Computed values

CaPd2SiAs [I4mm]
functional: r2SCAN
incompressibility: 108 GPa

CaMgSnO4 [Imma]
functional: r2SCAN
energy separation between the two highest valence bands: 0.09 eV

AgCu2GeSe4 [I-42m]
functional: r2SCAN
E_f: -0.27 eV atom⁻¹

Ca6Bi2AsP [P21/c]
functional: HSE06
calculated electronic band gap: 1.37 eV

Mg2Zn7 [R-3m]
functional: r2SCAN
DOS at the Fermi level: 0.25 per eV per atom

RbCr2PaO8 [C2/m]
functional: r2SCAN
Vzz(Rb): -2.49 ×10²¹ V/m²
ηQ(Rb): 0.38
unsigned quadrupole coupling constant (QCC) of Rb: 8.03 MHz
position of the highest-frequency peak in the rubidium NQR spectrum: 4.11 MHz
Vzz(Cr): -7.23 ×10²¹ V/m²
ηQ(Cr): 0.15

YNiSiC [P4/nmm]
functional: r2SCAN
average QTAIM charge of Y: 1.89 e
average QTAIM charge of Ni: -0.47 e
average QTAIM charge of Si: 0.99 e
average QTAIM charge of C: -2.41 e

Mg2Ga4Sn [P-1]
functional: r2SCAN
mean Mg Bader volume: 7.4 Å³
mean Ga Bader volume: 24.1 Å³
mean Sn Bader volume: 32.5 Å³

Ca2Rh4InGa3 [P-4m2]
functional: r2SCAN
reflectance at a wavelength of 450 nm: 54 %
reflectance at a wavelength of 550 nm: 60 %
reflectance at a wavelength of 633 nm: 62 %
reflectance at a wavelength of 650 nm: 62 %

Y3Sc2S7 [C2/m]
functional: r2SCAN
incompressibility: 86 GPa

Ba3RhIn2 [C2/c]
functional: r2SCAN
nearest-neighbour Rh–In distance: 2.64 Å
nearest-neighbour Ba–Rh distance: 2.91 Å

NiIr5Ga4 [P4/mmm], 193Ir Mössbauer spectrum
functional: r2SCAN
mean isomer shift δ with respect to metallic iridium: -1.06 mm/s